{"compound": "freestanding (11-20)-oriented α-Al2O3 (corundum structure, R-3c) film 6 cation layers thick", "system": "each surface loses 1 O per 36 Å² cell and gains 2 Cl per O lost, hkl referred to a 4.8 × 4.8 × 13.0 Å cell", "method": "r²SCAN+rVV10", "remark": "not checked against measurements", "out-of-plane distance between metal-ion layers 1 and 2, numbered from each free surface and averaged over the two [Å]": 2.498, "out-of-plane distance between metal-ion layers 2 and 3, numbered from each free surface and averaged over the two [Å]": 2.379, "out-of-plane distance between metal-ion layers 3 and 4, numbered from each free surface and averaged over the two [Å]": 2.375}
{"compound": "free-standing rutile (P42/mnm) GeO2(110) slab with 4 cation layers", "system": "2×1 (36 Å²), 1×[O ⟶ 2 Cl] on each face", "method": "r²SCAN+rVV10", "remark": "not checked against measurements", "out-of-plane distance between metal-ion layers 1 and 2, numbered from each free surface and averaged over the two [Å]": 3.165, "out-of-plane distance between metal-ion layers 2 and 3, numbered from each free surface and averaged over the two [Å]": 3.121}
{"compound": "a free-standing (0001) film of 6 cation layers cut from wurtzite (P63mc) GaN", "system": "2×2 cell, with 1 × (OH⁻ added on the positive face and H⁺ added on the negative face) per 35 Å² cell", "method": "r²SCAN+rVV10", "remark": "not checked against measurements; without spin, though a triplet is lower in r2SCAN+rVV10; it may have no barrier to the lower form; only metastable", "separation of cation layers 1 and 2 (layer 1 at the face with positive polarization charge) [Å]": 2.602, "separation of cation layers 2 and 3 (layer 1 at the face with positive polarization charge) [Å]": 2.586, "separation of cation layers 3 and 4 (layer 1 at the face with positive polarization charge) [Å]": 2.580, "separation of cation layers 4 and 5 (layer 1 at the face with positive polarization charge) [Å]": 2.585, "separation of cation layers 5 and 6 (layer 1 at the face with positive polarization charge) [Å]": 2.599}
{"compound": "a free-standing (100) film of 6 cation layers cut from non-polar orthorhombic (Pbcn) ZrO2", "system": "indexed on a 5.0 × 5.6 × 5.2 Å cell, bare", "method": "r²SCAN+rVV10", "remark": "not checked against measurements; the Pbcn crystal isn't quite a minimum; it may have no barrier to the lower form; only metastable", "out-of-plane distance between metal-ion layers 1 and 2, numbered from each free surface and averaged over the two [Å]": 2.476, "out-of-plane distance between metal-ion layers 2 and 3, numbered from each free surface and averaged over the two [Å]": 2.546, "out-of-plane distance between metal-ion layers 3 and 4, numbered from each free surface and averaged over the two [Å]": 2.516}
{"compound": "10-cation-layer free-standing slab of F-43m zinc blende ZnO bounded by (110) faces", "system": "planes indexed in a 4.5 × 4.5 × 4.5 Å lattice, (2×2) surface mesh, loading of 3 H2O/58 Å² on each face", "method": "r²SCAN+rVV10", "remark": "not checked against measurements", "out-of-plane distance between metal-ion layers 1 and 2, numbered from each free surface and averaged over the two [Å]": 1.762, "out-of-plane distance between metal-ion layers 2 and 3, numbered from each free surface and averaged over the two [Å]": 1.550, "out-of-plane distance between metal-ion layers 3 and 4, numbered from each free surface and averaged over the two [Å]": 1.631, "out-of-plane distance between metal-ion layers 4 and 5, numbered from each free surface and averaged over the two [Å]": 1.591, "out-of-plane distance between metal-ion layers 5 and 6, numbered from each free surface and averaged over the two [Å]": 1.620}